Computed values

We ran HSE06 with r2SCAN's spin-orbit shift on a bilayer with germanium monohydride on top of PbBi2Te4 and found that its computed E_g(GeH) is 1.95 eV.
We ran HSE06 with r2SCAN's spin-orbit shift on a bilayer with WSi2N4 on top of PbBi2Te4 and found that its computed E_g(WSi2N4) is 2.73 eV.
When a bilayer with yttrium oxyiodide on top of Bi2Te2S is calculated with HSE06 with r2SCAN's spin-orbit shift, the computed E_g(YOI) is 4.44 eV.